Crystal & Space group & System & Theory & Remark & Result \\
\hline
O7 Pb1 Zr3 & P2$_{1}$/m & - & DFT-HSE06 & - & calculated band gap E$_{g}$ 4.3 eV \\
Al5 Ir4 Pt1 & P4/mmm & - & PET-OMAD-S (machine-learned potential) & doubtful: it relaxed to a cell whose proportions differ from the given one's by over 8% & Hill shear modulus 86.35 GPa; E$_{Hill}$ 229.0 GPa; single-crystal elastic constant C11 286.4 GPa; single-crystal elastic constant C12 182.2 GPa; single-crystal elastic constant C13 186.8 GPa; single-crystal elastic constant C33 292.3 GPa \\
Ga2Al2AsSb3 & Pmm2 & - & r2SCAN+D3(BJ) & - & calculated width of the largest electronic gap close to E$_{F}$ 0.544 eV; calculated occupied-unoccupied gap 0.544 eV \\
Cu1 Ge2 Ir1 La1 & I$\bar{4}$m2 & - & DFT-r2SCAN & - & cell parameter a 4.223 Å; cell length c 10.43 Å \\
(11$\bar{2}$0) Pb1 Sn1 Te2 surface & R3m & 4.4 Å film & DFT-HSE06 & - & specific surface energy 0.2 J m-2 \\
MgHfIr2 & P4/mmm & - & DFT-PBEsol & - & calculated occupied-unoccupied gap 0.000 eV \\
Ge1 Hf1 N4 Si1 & I2$_{1}$2$_{1}$2$_{1}$ & aluminum substitutional on silicon, 1 in 4 & DFT-r2SCAN & - & cell parameter a 6.083 Å; lattice parameter b 6.953 Å; cell length c 7.462 Å; ⟨d⟩ from the doped site to its 4 NNs 1.861 Å; ΔV$_{atom}$/V$_{atom}$ 1.462 % \\
pentaniobium trisilicide & Fmmm & tungsten substitutional on niobium (4-fold site), 1 in 20 & DFT-PBEsol & - & D(E) averaged from about 0.4 eV below to about 0.4 eV above E$_{F}$ 0.463 states/eV per atom \\
As4 Ga5 In3 N4 & P3m1 & zinc substitutional on gallium (site 2 of 5), 6.67% Zn & DFT-HSE06 & - & calculated occupied-unoccupied gap 0.000 eV \\
(1 1 0) Br2 Cl4 Cs2 Zr1 surface & C2/m & 12.7 Å film & DFT-HSE06 & - & mean nearest-neighbour (NN) spacing 2.754 Å; slab thickness between the outermost nuclei 10.52 Å; minimum nearest-neighbour distance 2.441 Å \\
Ti2W & I4/mmm & neutral B interstitial, 27-atom cell, Ti-rich & r2SCAN+rVV10+SOC & doubtful: it includes the strain energy of another functional's geometry & defect formation energy -0.2 eV \\
(1 1 0) Mn1 Ta4 surface & I4/m & 5.1 Å film & DFT-HSE06 & - & workfunction 4.3 eV \\
Co1 Pt3 & Pm$\bar{3}$m & manganese substitutional on cobalt, 1 in 8 & DFT-HSE06 & - & D(E) averaged from about 0.4 eV below to about 0.4 eV above E$_{F}$ 0.553 states/eV per atom; spin polarisation near the Fermi level -2.66 %; net magnetic moment of the simulation cell (spin only) 27.01 μ_B; maximum site-projected spin moment 4.318 μ_B \\
Ag2 Al1 Ba1 & P6$_{3}$/mmc & - & DFT-r2SCAN & - & mean atomic volume 27 Å^3/atom \\
Al2 Ti1 & I4/mmm & neutral vacant aluminum site, 27-atom cell & DFT-r2SCAN & - & mean outward NN displacement Δr around the defect -0.006 Å; maximum host-atom displacement 0.066 Å \\
Cu5 Ge1 Pt2 & Pbam & neutral vacant germanium site, 32-atom cell, from the pure elements & DFT-r2SCAN & doubtful & defect formation energy 1.0 eV \\